First-principles data

At the r2SCAN+U level, Cu12Mo3O36S5 [Pm] shows a mean atoms-in-molecules (AIM) charge on Cu of 1.33 e, a mean atoms-in-molecules (AIM) charge on Mo of 2.79 e, a mean atoms-in-molecules (AIM) charge on S of 4.09 e and a mean atoms-in-molecules (AIM) charge on O of -1.24 e.